First-principles data

Crystal, System, Theory, Remark, Nuclear quadrupole coupling constant C_Q of ¹⁷O [MHz]
non-crystalline InGaZnO4 formed by cooling at 270 kelvin per picosecond, "O atom (bonded to 2 In and 1 Zn; to 2 In and 2 Zn without the defect; 3.19 Å from the defect) at interstitial H (charge -1; as H on metal; nearest metals Zn at 1.6 Å, In at 1.8 Å, Zn at 3.0 Å, Ga at 3.2 Å and In at 3.3 Å)", LAK on r2SCAN geometries, such values missed their lab check; a learned potential made the glass; usually not the lowest form at this charge; includes a lasting rearrangement of the glass, 3.85